DFT results

Crystal; Symmetry; Method; Result
Ti2Co2Ag; P4/mbm; vdW-DF3-opt2; average volume per atom 13.6 Å³/atom
Al6N5Sb; R3, #146; HSE06; "elastic tensor component C33 287.4 GPa; elastic tensor component C44 71.69 GPa; Poisson's ratio νH in the Hill approximation 0.272; polycrystalline P-wave velocity 8.186 km/s; transverse elastic wave velocity in the polycrystal 4.584 km/s; Debye temperature derived from elastic moduli 653.5 K"